Simulation summary

half-Heusler TiPtSn, neutral O interstitial defect ($\mathrm{O_{i}}$), 24 atoms per supercell, pure elements as reference; MACE-MPA-0 (machine-learned potential); formation enthalpy -1.16 eV